1. (001)-oriented Mo₆Nb₅Ta surface (space group No. 71), t_film = 20.3 Å: MACE-MPA-0 (machine-learned potential) surface energy 2.55 J/m2